First-principles data

| crystal | system | functional | remark | result |
|---|---|---|---|---|
| a shorted capacitor of polar (Pca21) Hf0.5Zr0.5O2 (001) between RuAl(110) electrodes | 8 cation planes thick, ordered alloy, CsCl-type RuAl strained to fit the film, abrupt single-domain model, polarization counted from cubic fluorite, with 1/2 H added for each outermost cation at its top interface, polarized toward the top interface, at the interface that the polarization points away from | r2SCAN+rVV10 | not checked against measurements | out-of-plane separation Δz between the film's outermost cations and the electrode's terminating plane 2.73 angstrom; buckling of the first electrode layer 0.28 angstrom; Q_Bader/A of the electrode's nearer half 4.10 e/nm²; Bader atomic charge averaged over the film's outermost O atoms -1.39 e; maximum O–cation rumpling at the film's termination (positive for O outward) 1.58 angstrom |
| t-PbZr0.5Ti0.5O3(001) (space group P4mm) between Ir-terminated IrAl(001) electrodes in short circuit | 17 cation planes thick, ending in (Zr,Ti)O2, ordered alloy, CsCl-type IrAl strained to fit the film, abrupt single-domain model, at the interface that the polarization points away from | r2SCAN+rVV10 | not checked against measurements; the electrode is strained by up to 5.7% | out-of-plane separation Δz between the film's outermost cations and the electrode's terminating plane 2.35 angstrom; buckling of the first electrode layer 0.00 angstrom; Q_Bader/A of the electrode's nearer half 1.66 e/nm²; Bader atomic charge averaged over the film's outermost O atoms -1.17 e; maximum O–cation rumpling at the film's termination (positive for O outward) 0.27 angstrom |
| short-circuited Al/BaTiO3/Al heterostructure (tetragonal P4mm film, all layers (001)-oriented) | 16 cation planes thick, ending in TiO2 below and BaO above, fcc Al strained to fit the film, started as one domain, polarized away from the top interface, at the interface that the polarization points toward | r2SCAN+rVV10 | not checked against measurements; an electrode reconstructed | out-of-plane separation Δz between the film's outermost cations and the electrode's terminating plane 2.03 angstrom; buckling of the first electrode layer 0.01 angstrom; Q_Bader/A of the electrode's nearer half 6.14 e/nm²; Bader atomic charge averaged over the film's outermost O atoms -1.47 e; maximum O–cation rumpling at the film's termination (positive for O outward) 0.14 angstrom |
| a shorted capacitor of polar (Pca21) HfO2 (111) between Ru(0001) electrodes | 6 cation planes thick, hcp Ru strained to fit the film, abrupt single-domain model, polarization counted from cubic fluorite, with 1/2 H added for each outermost cation at its top interface, polarized toward the top interface, at the interface that the polarization points away from | r2SCAN+rVV10 | not checked against measurements | out-of-plane separation Δz between the film's outermost cations and the electrode's terminating plane 2.90 angstrom; buckling of the first electrode layer 0.14 angstrom; Q_Bader/A of the electrode's nearer half 1.28 e/nm²; Bader atomic charge averaged over the film's outermost O atoms -1.24 e; maximum O–cation rumpling at the film's termination (positive for O outward) 0.98 angstrom |
| short-circuited TaN(111)/Hf0.5Zr0.5O2(001)/TaN(111) capacitor with a polar Pca2_1 film and Ta-terminated electrodes | 8 cation planes thick, ordered alloy, rock-salt TaN strained to fit the film, abrupt single-domain model, polarization counted from cubic fluorite, with 1/2 H added for each outermost cation at its top interface, polarized away from the top interface, at the interface that the polarization points away from | r2SCAN+rVV10 | not checked against measurements | out-of-plane separation Δz between the film's outermost cations and the electrode's terminating plane 2.87 angstrom; buckling of the first electrode layer 0.15 angstrom; Q_Bader/A of the electrode's nearer half 6.61 e/nm²; Bader atomic charge averaged over the film's outermost H atoms -0.61 e; Bader atomic charge averaged over the film's outermost O atoms -1.35 e; maximum H–cation rumpling at the film's termination (positive for H outward) 1.44 angstrom |
| short-circuited stack of SrO-ended SrRuO3(001) bottom electrode, tetragonal P4mm BaTiO3 (001) film and SrO-ended SrVO3(001) top electrode | 17 cation planes thick, ending in TiO2, cubic perovskite SrRuO3 and cubic perovskite SrVO3 strained to fit the film, abrupt single-domain model, polarized away from the top interface, reached by spontaneous reversal from the opposite polarity, at the interface that the polarization points away from | r2SCAN+rVV10 | not checked against measurements | out-of-plane separation Δz between the film's outermost cations and the electrode's terminating plane 2.00 angstrom; buckling of the first electrode layer 0.11 angstrom; Q_Bader/A of the electrode's nearer half 1.81 e/nm²; Bader atomic charge averaged over the film's outermost O atoms -1.31 e; maximum O–cation rumpling at the film's termination (positive for O outward) 0.14 angstrom |
| SrRuO3/t-PbTiO3 (P4mm)/SrRuO3 (001) junction with RuO2-terminated electrodes at zero bias (short circuit) | 17 cation planes thick, ending in PbO, cubic perovskite SrRuO3 strained to fit the film, abrupt single-domain model, with La in place of all the outermost cations at its top interface, polarized away from the top interface, reached by spontaneous reversal from the opposite polarity, at the interface that the polarization points toward | r2SCAN+rVV10 | not checked against measurements; the film reconstructed here | out-of-plane separation Δz between the film's outermost cations and the electrode's terminating plane 1.67 angstrom; buckling of the first electrode layer 0.14 angstrom; Q_Bader/A of the electrode's nearer half -3.30 e/nm²; Bader atomic charge averaged over the film's outermost O atoms -1.16 e; maximum O–cation rumpling at the film's termination (positive for O outward) -0.36 angstrom |
| short-circuited TiN(111)/Al0.67Sc0.33N(0001)/TiN(111) capacitor with a wurtzite film and Ti-terminated electrodes | 8 cation planes thick, ordered alloy with zigzag chains of the rarer cation, rock-salt TiN strained to fit the film, abrupt single-domain model, with Nb in place of the metal of the electrode's first plane at its top interface, polarized toward the top interface, at the interface that the polarization points away from | r2SCAN+rVV10 | not checked against measurements; the electrode is strained by up to 5.6% | out-of-plane separation Δz between the film's outermost cations and the electrode's terminating plane 2.46 angstrom; buckling of the first electrode layer 0.07 angstrom; Q_Bader/A of the electrode's nearer half 5.79 e/nm²; Bader atomic charge averaged over the film's outermost N atoms -2.18 e; maximum N–cation rumpling at the film's termination (positive for N outward) 0.87 angstrom |
| orthorhombic (Pca2_1) HfO2(001) ferroelectric capacitor with Mo(110) electrodes at zero bias | 8 cation planes thick, bcc Mo strained to fit the film, abrupt single-domain model, polarization counted from cubic fluorite, with 1/2 N added for each outermost cation at its top interface, polarized toward the top interface, at the interface that the polarization points toward | r2SCAN+rVV10 | not checked against measurements | out-of-plane separation Δz between the film's outermost cations and the electrode's terminating plane 2.64 angstrom; buckling of the first electrode layer 0.43 angstrom; Q_Bader/A of the electrode's nearer half 4.52 e/nm²; Bader atomic charge averaged over the film's outermost N atoms -1.43 e; Bader atomic charge averaged over the film's outermost O atoms -1.25 e; maximum N–cation rumpling at the film's termination (positive for N outward) 1.45 angstrom |
| a shorted capacitor of tetragonal (P4mm) BaTiO3 (001) between Pt(001) electrodes | 17 cation planes thick, ending in TiO2, fcc Pt strained to fit the film, abrupt single-domain model, with Al in place of all the outermost cations at its top interface, polarized toward the top interface, at the interface that the polarization points away from | r2SCAN+rVV10 | not checked against measurements | out-of-plane separation Δz between the film's outermost cations and the electrode's terminating plane 2.14 angstrom; buckling of the first electrode layer 0.00 angstrom; Q_Bader/A of the electrode's nearer half 0.36 e/nm²; Bader atomic charge averaged over the film's outermost O atoms -1.14 e; maximum O–cation rumpling at the film's termination (positive for O outward) 0.03 angstrom |
| a shorted capacitor of polar (Pca21) Hf0.5Zr0.5O2 (111) between Ru(0001) electrodes | 6 cation planes thick, ordered alloy, hcp Ru strained to fit the film, abrupt single-domain model, polarization counted from cubic fluorite, with Sc in place of all the outermost cations and 1/2 O removed for each outermost cation at its top interface, polarized toward the top interface, at the interface that the polarization points away from | r2SCAN+rVV10 | not checked against measurements | out-of-plane separation Δz between the film's outermost cations and the electrode's terminating plane 2.89 angstrom; buckling of the first electrode layer 0.15 angstrom; Q_Bader/A of the electrode's nearer half 1.35 e/nm²; Bader atomic charge averaged over the film's outermost O atoms -1.24 e; maximum O–cation rumpling at the film's termination (positive for O outward) 0.98 angstrom |
| a shorted capacitor of polar (Pca21) Hf0.5Zr0.5O2 (001) between W(110) electrodes | 8 cation planes thick, ordered alloy, bcc W strained to fit the film, abrupt single-domain model, polarization counted from cubic fluorite, with Sr in place of all the outermost cations and 1 O removed for each outermost cation at its top interface, polarized toward the top interface, at the interface that the polarization points away from | r2SCAN+rVV10 | not checked against measurements; the film became distorted at an interface | out-of-plane separation Δz between the film's outermost cations and the electrode's terminating plane 2.82 angstrom; buckling of the first electrode layer 0.22 angstrom; Q_Bader/A of the electrode's nearer half 3.48 e/nm²; Bader atomic charge averaged over the film's outermost O atoms -1.25 e; maximum O–cation rumpling at the film's termination (positive for O outward) 1.51 angstrom |
| short-circuited ZrN(111)/Zn0.67Mg0.33O(0001)/ZrN(111) capacitor with a wurtzite film and N-terminated electrodes | 8-cation-layer film, minority cations ordered in zigzag chains, rocksalt ZrN electrodes strained to the film lattice, monodomain with sharp interfaces, at the contact where P points toward the electrode | r2SCAN+rVV10 | not checked against measurements; an electrode reconstructed | out-of-plane separation Δz between the film's outermost cations and the electrode's terminating plane 2.04 angstrom; buckling of the first electrode layer 0.00 angstrom; Q_Bader/A of the electrode's nearer half -3.42 e/nm²; Bader atomic charge averaged over the film's outermost O atoms -1.41 e; maximum O–cation rumpling at the film's termination (positive for O outward) -0.60 angstrom |
| a shorted capacitor of monoclinic (P21/c) ZrO2 (001) between Pt(110) electrodes | 8 cation planes thick, clamped to the polar phase's lattice, twofold axis a along the polar phase's long axis, fcc Pt strained to fit the film, abrupt single-domain model, at the narrower of its two interfaces | r2SCAN+rVV10 | not checked against measurements; the electrode is strained by up to 5.3%; an electrode reconstructed | out-of-plane separation Δz between the film's outermost cations and the electrode's terminating plane 2.57 angstrom; buckling of the first electrode layer 0.59 angstrom; Q_Bader/A of the electrode's nearer half -0.47 e/nm²; Bader atomic charge averaged over the film's outermost O atoms -1.17 e; maximum O–cation rumpling at the film's termination (positive for O outward) 1.13 angstrom |
| short-circuited CoSi2/o-Hf0.5Zr0.5O2/CoSi2 heterostructure (polar Pca2_1 phase, Si-terminated electrodes, all layers (001)-oriented) | 8 cation planes thick, ordered alloy, fluorite-type CoSi2 strained to fit the film, abrupt single-domain model, polarization counted from cubic fluorite, with 1/2 N added for each outermost cation at its top interface, polarized toward the top interface, at the interface that the polarization points toward | r2SCAN+rVV10 | not checked against measurements; the electrode is strained by up to 5.1%; the film reconstructed here | out-of-plane separation Δz between the film's outermost cations and the electrode's terminating plane 2.73 angstrom; buckling of the first electrode layer 0.23 angstrom; Q_Bader/A of the electrode's nearer half 7.44 e/nm²; Bader atomic charge averaged over the film's outermost N atoms -1.86 e; Bader atomic charge averaged over the film's outermost O atoms -1.48 e; maximum N–cation rumpling at the film's termination (positive for N outward) 0.83 angstrom |
| shorted MIM capacitor with a wurtzite Al0.67Sc0.33N(0001) dielectric and Mo(110) electrodes | 8 cation planes thick, ordered alloy with zigzag chains of the rarer cation, bcc Mo strained to fit the film, single domain, with Ti in place of the metal of the electrode's first plane at its top interface, polarized away from the top interface, at the interface that the polarization points away from | r2SCAN+rVV10 | not checked against measurements | out-of-plane separation Δz between the film's outermost cations and the electrode's terminating plane 2.48 angstrom; buckling of the first electrode layer 0.45 angstrom; Q_Bader/A of the electrode's nearer half 5.78 e/nm²; Bader atomic charge averaged over the film's outermost N atoms -2.17 e; maximum N–cation rumpling at the film's termination (positive for N outward) 0.89 angstrom |
| shorted MIM capacitor with a wurtzite Al0.67Sc0.33N(0001) dielectric and Pt(111) electrodes | 8 cation planes thick, ordered alloy with zigzag chains of the rarer cation, fcc Pt strained to fit the film, single domain, with 1/3 F added for each outermost cation at its top interface, polarized away from the top interface, at the interface that the polarization points away from | r2SCAN+rVV10 | not checked against measurements; an interface reacted | out-of-plane separation Δz between the film's outermost cations and the electrode's terminating plane 3.04 angstrom; buckling of the first electrode layer 0.30 angstrom; Q_Bader/A of the electrode's nearer half 1.77 e/nm²; Bader atomic charge averaged over the film's outermost F atoms -0.94 e; Bader atomic charge averaged over the film's outermost N atoms -1.63 e; maximum F–cation rumpling at the film's termination (positive for F outward) 0.11 angstrom |
| a shorted capacitor of monoclinic (P21/c) ZrO2 (001) between Rh(110) electrodes | 8 cation planes thick, clamped to the polar phase's lattice, twofold axis a along the polar phase's long axis, fcc Rh strained to fit the film, abrupt single-domain model, at the narrower of its two interfaces | r2SCAN+rVV10 | not checked against measurements | out-of-plane separation Δz between the film's outermost cations and the electrode's terminating plane 2.60 angstrom; buckling of the first electrode layer 0.19 angstrom; Q_Bader/A of the electrode's nearer half 0.08 e/nm²; Bader atomic charge averaged over the film's outermost O atoms -1.20 e; maximum O–cation rumpling at the film's termination (positive for O outward) 1.17 angstrom |
| Co(0001)/w-Al0.86Sc0.14N(0001)/Co(0001) junction in short circuit | 8 cation planes thick, ordered alloy with zigzag chains of the rarer cation, hcp Co strained to fit the film, abrupt single-domain model, at the interface that the polarization points away from | r2SCAN+rVV10 | not checked against measurements; an electrode reconstructed | out-of-plane separation Δz between the film's outermost cations and the electrode's terminating plane 2.45 angstrom; buckling of the first electrode layer 0.37 angstrom; Q_Bader/A of the electrode's nearer half 3.21 e/nm²; mean magnetic moment in the electrode's first plane 1.85 μB; Bader atomic charge averaged over the film's outermost N atoms -2.07 e; maximum N–cation rumpling at the film's termination (positive for N outward) 0.74 angstrom |
| shorted MIM capacitor with a wurtzite AlN(0001) dielectric and Pt(111) electrodes | 8 cation planes thick, fcc Pt strained to fit the film, single domain, with 1/3 F added for each outermost cation at its top interface, polarized away from the top interface, at the interface that the polarization points away from | r2SCAN+rVV10 | not checked against measurements; an interface reacted | out-of-plane separation Δz between the film's outermost cations and the electrode's terminating plane 3.27 angstrom; buckling of the first electrode layer 0.93 angstrom; Q_Bader/A of the electrode's nearer half 2.39 e/nm²; Bader atomic charge averaged over the film's outermost F atoms -0.96 e; Bader atomic charge averaged over the film's outermost N atoms -1.73 e; maximum F–cation rumpling at the film's termination (positive for F outward) 0.24 angstrom |
| shorted MIM capacitor with a wurtzite Al0.86B0.14N(0001) dielectric and Ir(111) electrodes | 8 cation planes thick, zigzag-chain ordering of the rarer cation, fcc Ir adapted to the film's in-plane lattice, abrupt single-domain, at the interface that P is pointing toward | r2SCAN+rVV10 | not checked against measurements | out-of-plane separation Δz between the film's outermost cations and the electrode's terminating plane 2.41 angstrom; buckling of the first electrode layer 0.21 angstrom; Q_Bader/A of the electrode's nearer half -6.51 e/nm²; Bader atomic charge averaged over the film's outermost N atoms -2.32 e; maximum N–cation rumpling at the film's termination (positive for N outward) -0.03 angstrom |
| Re(0001)/w-ZnO(0001)/Re(0001) junction in short circuit | 8 cation planes thick, hcp Re strained to fit the film, single domain, at the interface that the polarization points away from | r2SCAN+rVV10 | not checked against measurements; an interface reacted | out-of-plane separation Δz between the film's outermost cations and the electrode's terminating plane 2.59 angstrom; buckling of the first electrode layer 0.16 angstrom; Q_Bader/A of the electrode's nearer half 6.19 e/nm²; Bader atomic charge averaged over the film's outermost O atoms -1.15 e; maximum O–cation rumpling at the film's termination (positive for O outward) 1.32 angstrom |